Calculated properties

At the RPBE//r2SCAN+rVV10 level, the etch step *RuO2 + *F → RuO2F(g) (the Ru is an adatom, and takes F from the terrace) on Ru(0001) with a terrace F coverage of 1.0 nm⁻² (1.01 nm² surface cell) (remark: not checked against measurements; the open-shell product is less sure) shows a reaction energy including product desorption of 2.70 eV and a ΔE_des of the gaseous product of 3.18 eV. At the rev-vdW-DF2//r2SCAN+rVV10 level, the reaction PH3(g) → PH2* + H* (dissociative adsorption; PH2 goes to the Si atom and H to the Ge atom) at neighbouring atoms of two dimers in one row (bare Si and bare Ge) on clean Si(001)-2×1 (2.36 nm² cell) (remark: not checked against measurements; a state with two lone dangling bonds may have a lower, spin-polarized form) shows an E(product) − E(separated reactants) of -1.33 eV. According to rev-vdW-DF2//r2SCAN+rVV10, the reaction GeH3* + H* → GeH2* + H2(g) (elimination from an adsorbed fragment; the group's H leaves with the other site's H) at two bonded surface atoms (Si-GeH3 and Si-H) on H-covered Si(110) surface, apart from the reacting sites (1.25 nm² surface cell) (remark: not checked against measurements; the path's product lies well above the lowest) has a ΔE_rxn (separated products) of 2.06 eV, a surface reaction energy excluding product desorption of 1.98 eV and an energy of desorption of the gaseous product of 0.08 eV. At the optB88-vdW//rev-vdW-DF2 level, the elementary step Al(CH3)2* + RuCl4* → Al(CH3)2Cl* + RuCl3* on Al-terminated RuAl(100) (remark: this method puts whole depositions too far uphill; a bond is so stretched that an adsorbate may be little more than its pieces) shows a ΔE_rxn (species adsorbed separately) of -0.80 eV. At the rev-vdW-DF2//r2SCAN+rVV10 level, the reaction Ga(CH3)3(g) + NH2* → NH(Ga(CH3)2)* + CH4(g) (exchange with a surface group; the two bonds swap partners) at a surface Ga atom on H-precovered GaN(0001), reaction site excepted (θ_H = 0.75 ML, neighbouring Ga site occupied by H, cell area 1.05 nm²) (remark: not checked against measurements; other bonds change too; the surface rearranged as it relaxed) shows an overall reaction energy, from separated reactants to separated products of -0.77 eV, an E(adsorbed products) − E(separated reactants), before desorption of -0.90 eV and an energy of desorption of the gaseous product of 0.12 eV. At the optB88-vdW//rev-vdW-DF2 level, H abstraction from adsorbed cyclo[C(CH2)CHCHCHCH] giving adsorbed cyclo[C(CH)CHCHCHCH] and adsorbed H on Ni-terminated δ-Ni2Si(100) (b < a < c setting) (remark: not checked against measurements) shows a ΔE_rxn (species adsorbed separately) of 0.70 eV. According to ωB97M-V//r2SCAN+rVV10 with a CCSD(T) cluster correction, the reaction Ge-H* + BCl3 → Ge-Cl* + BHCl2 on Ge(100)-(2×1) with two H per dimer, one on each dimer atom (1.28 nm² supercell) (remark: not checked against measurements) has a ΔE_rxn (separated reactants → adsorbed products) of -0.39 eV, an energy of the separated products relative to the separated reactants of -0.07 eV and an energy required to desorb the gaseous product of 0.32 eV. At the HSE06-D3(BJ)//r2SCAN+rVV10 level, the reaction OH* + APTES → C9H22NO3Si* + H2O (APTES = (3-aminopropyl)triethoxysilane) on methyl-terminated amorphous SiO2 with residual OH (2.8 Si-CH3 and 1.4 OH per nm²), a model of SiOCH (1.45 nm² supercell) (remark: not checked against measurements; one patch of a glass that a learned potential made; the slab may have a lower form) shows a ΔE_rxn (separated reactants → adsorbed products) of -0.65 eV, an energy of the separated products relative to the separated reactants of -0.27 eV and an energy required to desorb the gaseous product of 0.39 eV. At the RPBE//rev-vdW-DF2 level, C6* (chain) → 2 CCC* on Rh(111) (chain-C6: a chain of bare carbon atoms) (remark: not checked against measurements) shows a ΔE_rxn (species adsorbed separately) of 0.28 eV. At the optB88-vdW//rev-vdW-DF2 level, the decomposition of the HCl adsorbate to Cl and H adatoms on iridium (111) (remark: not checked against measurements) shows a ΔE_rxn (species adsorbed separately) of -1.11 eV. According to r2SCAN+rVV10//rev-vdW-DF2, the reaction Ta((CH3)3CN)(N(CH3)2)* → Ta(N(CH3)2)* + (CH3)3CN* on N-terminated ε-TaN(10-11) (remark: this method puts whole depositions too far uphill) has a ΔE_rxn (species adsorbed separately) of 0.26 eV. According to HSE06-D3(BJ)//r2SCAN+rVV10, the ligand transfer F* + CCl4 → Cl* + CFCl3, which hands Cl to a top Al atom (originally bonded to 3 O and 3 F) on fluorinated α-Al2O3(0001), with 15.3 F per nm² (1.37 nm² cell) (remark: not checked against measurements; a surface atom is also pulled from its site; the product has a lower form) has a net reaction energy including product desorption, relative to the separated reactants of 2.52 eV and a ΔE_des of the gaseous product of 0.38 eV.